DFT results

## Ru-doped Σ19 (116)[1-10] symmetric tilt grain boundary in bcc Mo, one solute atom per 0.61 nm²
RPBE results
remark: the same calculation in r2SCAN missed its lab check
segregation energy at the most stable site, relative to a substitutional site in bulk Mo (negative = favorable segregation): -1.06 eV